intact Al–O bond close to the Al₂O₃/Si(001) interface, 1.8 Å into the amorphous Al2O3 from interface 1, the upper (001) face of Si against Al2O3, total charge 0, reaction: Al-O + H2O → Al-OH + H-O by RPBE + transition-state theory with a kT/h prefactor (remark: one path at one site in one model; an end point may not be fully relaxed; more than one step, with one saddle converged; not checked against measurements) -> log10(k_reverse [s⁻¹]) at 125 °C, incl. ZPE 2.6, log10(k_reverse [s⁻¹]) at 400 °C, incl. ZPE 7.0
N(Si)2 dangling-bond defect near the Si(001)/Si₂N₂O interface, 4.7 Å into the amorphous Si2N2O from interface 2, total charge 0, reaction: N• + H2 → N-H + H by r²SCAN + transition-state theory with a kT/h prefactor (remark: one path at one site in one model; the released atom ends up bonded, not free; r2SCAN's zero-point terms may not suit the hybrids; not checked against measurements) -> log10(k_reverse [s⁻¹]) at 125 °C, incl. ZPE 1.6, log10(k_reverse [s⁻¹]) at 400 °C, incl. ZPE 6.5
silicon dangling bond with two Si neighbors and one O neighbor, near the interface between Si(001) and SiO₂, 1.2 Å into the Si from interface 1, total charge 0, reaction: Si-H + HCl → Si-Cl + H2 by r²SCAN+rVV10 + transition-state theory with a kT/h prefactor (remark: one path at one site in one model; not checked against measurements) -> log10(k_reverse [s⁻¹]) at 125 °C, incl. ZPE -16.3, log10(k_reverse [s⁻¹]) at 400 °C, incl. ZPE -4.1
threefold As with two Ga and one As neighbour, carrying a dangling bond, near the interface of Al₂O₃ on As-terminated GaAs(001), 1.2 Å into the GaAs from interface 1, the upper As-terminated (001) face of GaAs against Al2O3, total charge 0, reaction: among the atoms of As• + HCl, a step that breaks Cl-H and forms As-H by HSE06 + transition-state theory with a kT/h prefactor (remark: one path at one site in one model; a more direct path may be much lower; not checked against measurements) -> log10(k_reverse [s⁻¹]) at 125 °C, incl. ZPE -9.8, log10(k_reverse [s⁻¹]) at 400 °C, incl. ZPE -0.3